Simulation summary

Task: estimate the HSE06 result for a substitutional Ni impurity at the Ga site (NiGa) in α-GaN (charge -1, spin 1, about C1 symmetry, nucleus: Ga with 4 N at 1.91 to 1.96 Å, 3.13 Å from the atom with the most spin) (remark: the isotropic part lacks core polarization).
Answer: principal ⁶⁹Ga hyperfine value (smallest in size) 8.74 MHz, principal ⁶⁹Ga hyperfine value (middle in size) 9.19 MHz and principal ⁶⁹Ga hyperfine value (largest in size) 11.7 MHz

Q: What does HSE06 give for a substitutional C impurity at the O site (CO) in β-Ga₂O₃ in C2/m (charge +3, spin 1/2, on the O site with 3 Ga at a mean 1.91 Å, about C1 symmetry, nucleus: Ga with 4 O at 1.79 to 1.95 Å, 2.59 Å from the atom with the most spin) (remark: this charge is never the stable one; the isotropic part lacks core polarization)?
A: The principal ⁶⁹Ga hyperfine value (smallest in size) is 88.7 MHz, the principal ⁶⁹Ga hyperfine value (middle in size) is 92.2 MHz and the principal ⁶⁹Ga hyperfine value (largest in size) is 108 MHz.

Task: estimate the HSE06 result for the Ga-N pair (GaZn–NO) in InGaZnO₄ in P2/m (Ga and Zn ordered in rows, charge +1, spin 1/2, on the O site with 2 Ga and 2 Zn at a mean 2.03 Å, about Cs symmetry, nucleus: Ga with 4 O at 1.87 to 2.17 Å and 1 N at 1.96 Å, 1.96 Å from the atom with the most spin, mean of 2 alike) (remark: the isotropic part lacks core polarization).
Answer: principal ⁶⁹Ga hyperfine value (smallest in size) -104 MHz, principal ⁶⁹Ga hyperfine value (middle in size) -105 MHz and principal ⁶⁹Ga hyperfine value (largest in size) -109 MHz

Q: What does HSE06 give for a gallium–phosphorus divacancy (VGa–VP) in cubic GaP (charge -1, spin 1/2, about Cs symmetry, nucleus: Ga with 4 P at 2.36 to 2.38 Å, 3.73 Å from the atom with the most spin, mean of 2 alike) (remark: this charge is never the stable one; the isotropic part lacks core polarization)?
A: The principal ⁶⁹Ga hyperfine value (smallest in size) is 38.4 MHz, the principal ⁶⁹Ga hyperfine value (middle in size) is 39.2 MHz and the principal ⁶⁹Ga hyperfine value (largest in size) is 44.8 MHz.